formula, system, functional, remark, result
amorphous In-Ga-Zn oxide (In:Ga:Zn = 10:1:1), "O atom (bonded to 4 In; 3.15 Å from the defect) at an O vacancy (charge 0; the missing O was bonded to 4 In; nearest metals In at 1.4 Å, In at 2.1 Å, In at 2.2 Å, In at 2.5 Å and In at 3.8 Å)", r²SCAN, such values missed their lab check; a learned potential made the glass; it may ionize in a larger cell, C_Q(¹⁷O) -1.93 MHz; electric-field-gradient (EFG) asymmetry η 0.76
amorphous oxide of In and Ga in the atomic ratio 1:2, "O atom (bonded to 3 Ga; 2.79 Å from the defect) at an O vacancy holding two H (charge 0; as two H on metals; the missing O was bonded to 3 Ga; nearest metals Ga at 1.9 Å, Ga at 2.3 Å, Ga at 2.7 Å, Ga at 3.0 Å and Ga at 3.3 Å)", HSE06 on r2SCAN geometries, such values missed their lab check; a learned potential made the glass; includes a lasting rearrangement of the glass, C_Q(¹⁷O) 5.99 MHz
amorphous oxide of In and Zn in the atomic ratio 1:5, "O atom (bonded to 2 In and 1 Zn; 3.94 Å from the defect) at interstitial H (charge -1; as a hydroxyl; nearest metals Zn at 2.4 Å, Zn at 2.4 Å, In at 2.6 Å, Zn at 2.7 Å and In at 2.9 Å)", r²SCAN, "such values missed their lab check; a learned potential made the glass; it may ionize in a larger cell; metals trap two of the electrons, and in HSE06 such forms are almost never as stable as charge +1", C_Q(¹⁷O) 4.66 MHz; electric-field-gradient (EFG) asymmetry η 0.57
Ga2O3 in the amorphous state, "O atom (bonded to 3 Ga; 2.64 Å from the defect) at an O vacancy (charge 0; the missing O was bonded to 3 Ga; nearest metals Ga at 1.6 Å, Ga at 1.6 Å, Ga at 2.7 Å, Ga at 3.1 Å and Ga at 3.6 Å)", LAK on r2SCAN geometries, such values missed their lab check; a learned potential made the glass, C_Q(¹⁷O) 5.57 MHz
a-InGaZnO (In:Ga:Zn = 1:2:1), "O atom (bonded to 1 In and 2 Ga; to 1 In, 2 Ga and 1 Zn without the defect; 2.66 Å from the defect) at an O vacancy holding one H (charge +1; as H on metal; the missing O was bonded to 2 In, 1 Ga and 1 Zn; nearest metals Zn at 2.0 Å, In at 2.2 Å, In at 2.3 Å, Ga at 2.5 Å and In at 3.3 Å)", r²SCAN, such values missed their lab check; a learned potential made the glass, C_Q(¹⁷O) 4.11 MHz; electric-field-gradient (EFG) asymmetry η 0.67
a-InGaZnO (In:Ga:Zn = 4:1:1), "O atom (bonded to 4 In; to 3 In and 1 Zn without the defect; 2.35 Å from the defect) at an O vacancy with one H 2.6 Å away (charge -1; as H on metal; the missing O was bonded to 3 In and 1 Zn; the metals nearest to the vacant site are Ga at 1.7 Å, In at 1.7 Å, In at 2.5 Å, In at 2.9 Å and Zn at 3.2 Å)", LAK on r2SCAN geometries, "such values missed their lab check; a learned potential made the glass; metals trap two of the electrons, and in HSE06 such forms are almost never as stable as charge +1", C_Q(¹⁷O) -2.07 MHz
amorphous oxide of In and Zn in the atomic ratio 2:1, "O atom (bonded to 1 In and 2 Zn; to 1 In and 3 Zn without the defect; 2.39 Å from the defect) at an O vacancy holding two H (charge +2; as one H on metal and a hydroxyl; the missing O was bonded to 1 In and 2 Zn; nearest metals Zn at 1.7 Å, In at 2.1 Å, Zn at 2.5 Å, In at 3.4 Å and In at 3.5 Å)", HSE06 on r2SCAN geometries, such values missed their lab check; a learned potential made the glass, C_Q(¹⁷O) 3.94 MHz
In2O3 in the amorphous state, "O atom (bonded to 4 In; 2.81 Å from the defect) at an O vacancy (charge +2; the missing O was bonded to 3 In; nearest metals In at 2.1 Å, In at 2.2 Å, In at 2.5 Å, In at 3.4 Å and In at 3.8 Å)", HSE06 on r2SCAN geometries, such values missed their lab check; a learned potential made the glass, C_Q(¹⁷O) 2.52 MHz